Simulation summary

Calculations on the aqueous cleavage of the P-O bond of PO(OH)2-OPO(OH)2 (a cluster model of phosphosilicate glass) by HF together with H3O⁺ (3 further explicit waters, etchant at 1 mol/L, its parts already together, associative path) with ωB97M-V/SMD//B3LYP-D4 (remark: this method missed its lab check) yield an electronic energy of the first intermediate relative to the separated reactants (adduct) of -28.1 kJ/mol.